First-principles data

ZrSi2 (Cmcm), Pd migration by the vacancy mechanism, on Zr's site, paired with a vacancy of Zr, axes c < a < b
functional: DFT-r2SCAN
net Bader charge of the Pd atom in the transition state: -1.03 e
Pd magnetic moment at the saddle point: 0 μ_B
relaxation volume at the saddle point: 5.3 Å³
shortest Pd–Si separation in the transition-state geometry: 2.27 Å
shortest Pd–Zr separation in the transition-state geometry: 2.93 Å